Simulation summary

isotropic Eliashberg theory in r²SCAN gives Nb2C (space group P-3m1) a r2SCAN-based isotropic Migdal–Eliashberg critical temperature corrected for spin-orbit interaction where applicable of 0.0 K.
isotropic Eliashberg theory in r²SCAN predicts that Sc5Ge3 (space group No. 193) has a r2SCAN-based isotropic Migdal–Eliashberg critical temperature corrected for spin-orbit interaction where applicable of 0.0 K.
isotropic Eliashberg theory in r²SCAN gives ZrRh (space group No. 63) a r2SCAN-based isotropic Migdal–Eliashberg critical temperature corrected for spin-orbit interaction where applicable of 1.5 K.
isotropic Eliashberg theory in r²SCAN predicts that Y3Cu2 (space group No. 127) (spin-orbit: if heavy) has a r2SCAN-based isotropic Migdal–Eliashberg critical temperature corrected for spin-orbit interaction where applicable of 1.0 K.
isotropic Eliashberg theory in r²SCAN predicts that Ba3Rh (space group No. 162) has a r2SCAN-based isotropic Migdal–Eliashberg critical temperature corrected for spin-orbit interaction where applicable of 0.0 K.
isotropic Eliashberg theory in r²SCAN gives LiCa3Ni (space group No. 62) (spin-orbit: if heavy) a r2SCAN-based isotropic Migdal–Eliashberg critical temperature corrected for spin-orbit interaction where applicable of 0.0 K.
isotropic Eliashberg theory in r²SCAN predicts that SrNiIn4 (space group Cmcm) has a r2SCAN-based isotropic Migdal–Eliashberg critical temperature corrected for spin-orbit interaction where applicable of 0.0 K.
isotropic Eliashberg theory in r²SCAN predicts that Nb2Ru3Cd (space group No. 123) has a r2SCAN-based isotropic Migdal–Eliashberg critical temperature corrected for spin-orbit interaction where applicable of 0.0 K.
isotropic Eliashberg theory in r²SCAN predicts that Ti6CN2 (space group No. 136) has a r2SCAN-based isotropic Migdal–Eliashberg critical temperature corrected for spin-orbit interaction where applicable of 0.0 K.
isotropic Eliashberg theory in r²SCAN predicts that Sc4AsSe3 (space group No. 139) has a r2SCAN-based isotropic Migdal–Eliashberg critical temperature corrected for spin-orbit interaction where applicable of 0.2 K.
isotropic Eliashberg theory in r²SCAN predicts that Nb4CoGe (space group No. 124) has a r2SCAN-based isotropic Migdal–Eliashberg critical temperature corrected for spin-orbit interaction where applicable of 3.6 K.
isotropic Eliashberg theory in r²SCAN predicts that Nb2Si (space group No. 140) has a r2SCAN-based isotropic Migdal–Eliashberg critical temperature corrected for spin-orbit interaction where applicable of 0.3 K.